Calculated properties

Q: What does DFT (PBEsol) give for the (1 0 0) surface plane of orthorhombic Ga$_{5}$PAs$_{4}$ (space group Imm2) (film 7.9 angstroms in thickness)?
A: The electron affinity is 4.06 eV.

Task: estimate the HSE06 hybrid DFT result for a Mg atom occupying a Zn lattice site (Mg$_{\mathrm{Zn}}$) (9-fold site) in monoclinic Ba$_{2}$Zn$_{2}$Al (space group C2/m) (1-in-12 replacement) (remark: doubtful: it relaxed to a cell whose proportions differ from the given one's by over 8%).
Answer: substitution energy 0.33 eV